First-principles data

We ran r²SCAN+rVV10 on bis(1-dimethylamino-2-propoxo)copper adsorbed on a full inhibitor layer of aniline (bound by aniline → C6H6N* + ½ H2; 4.5 per nm²), less one molecule per cell, on bare TiN(100) (1.78 nm² cell) (remark: its electronic state is in doubt) and found that its shortest Cu–H distance between the molecule and an inhibitor (Cu in the molecule, H in the inhibitor) is 2.49 angstrom, its z(Cu, precursor) − z(top heavy atom, undisturbed layer) is 2.5 angstrom and its Bader charge of the adsorbate is 0.01 e.